crystal & symmetry & case & functional & workfunction [eV] \\
\hline
U2Co2Al intermetallic & P4/mbm & (100) face, 3.5 Å thick layer & PBEsol+SOC & 3.5 \\
Mg3Au2In intermetallic & P4/mmm & (101) face, 6.3 Å thick layer & DFT (r2SCAN) & 3.9 \\
Zr4NiZn3 intermetallic & P4/mmm & (110) face, 11.5 Å thick layer & DFT-LDA & 4.2 \\
Zr2SeTe3 & - & Sb substituting for Zr (next to 6 Te) in a sheet, 1 in 12 & hybrid DFT (HSE06) & 5.4 \\